According to r²SCAN, helium trapped by the gold vacancy in AuAl2 in Fm-3m (He coordination: 8 Al + 5 Au) has a Bader charge on He of -0.12 e and a volume of the He atom's Bader basin of 5.6 Å^3.
At the r²SCAN level, an additional He atom in a-TaN (in one cell, at the highest saddle of the easiest endless path, with nearby atoms N 1.92, Ta 1.93, N 1.94, Ta 2.02, Ta 2.05, N 2.13 Å away) (remark: a learned potential made the glass) shows a He Bader charge of -0.13 e, a partial atomic volume Ω_He (rough estimate) of 3.9 Å^3 and a maximum atomic displacement in the host (occurring for Ta) of 0.24 angstrom.
According to r²SCAN, the He(i) defect in CoSi in P2_13 (additional low-energy He_i geometry, neighbours Si ×3 and Co ×4, nearest pristine-lattice Si site at 1.66 Å) has a Bader charge on He of -0.22 e and a volume of the He atom's Bader basin of 3.4 Å^3.
According to r²SCAN, diffusion of interstitial He in Ta2N in P-31m (highest saddle point for diffusion in the (001) plane, He coordinated by 3 Ta and 1 N) has a Bader charge on He of -0.20 e and a volume of the He atom's Bader basin of 3.8 Å^3.